TaMoB2 (Amm2) by GGA-PBEsol -> E_form -0.72 eV atom⁻¹
TlRbO (R3m) by MACE-MPA-0 (machine-learned potential) (remark: without LO-TO splitting) -> highest optical phonon frequency at Γ 302 cm-1
Cu3Ti2Ca (P4/mmm) by GGA-PBEsol -> ρ_calc 5.636 g/cm³, ⟨dNN⟩ 2.668 angstrom, unit-cell parameter a 3.167 angstrom, length of lattice vector c 9.589 angstrom, average distance from the Cu site to its first coordination shell 2.729 angstrom
PdAuCa2 (Fm-3m) by HSEsol -> wavenumber of the lowest-lying optical phonon at the Brillouin zone centre (negative if imaginary) 51.01 cm-1
Ga4InAlP4Sb2 (C2) by DFT-LDA (remark: doubtful: it includes the strain energy of another functional's geometry) -> E_form -0.23 eV atom⁻¹
PbCs2ClI3Br2 (Fmm2) by GGA-PBEsol -> cell volume per atom 39.3 Å³/atom
Cd2Al2Se3Te2 (P-3m1) by PBEsol+D3(BJ) (remark: without LO-TO splitting) -> highest optical phonon frequency at Γ 464 cm-1
TeO3 (R-3c) by r2SCAN+D3(BJ) -> static εr 12.5